compound  symmetry  functional  remark  result
Ni₂TaB₂  I4/mmm, no. 139  r2SCAN  the magnetic order is undecided  total magnetic moment per atom 0.00 μ_B/atom
Rh₃ScO₆  R3, no. 146  a fit to the RPA's screening (on r2SCAN's bands)  -  range-separation parameter of the model dielectric function 1.47 Å⁻¹